First-principles data

| Compound | Space group | Theory | Calculated band gap [eV] |
|---|---|---|---|
| Mo3Co2Cu3 | R32 | SCAN | 0.0 |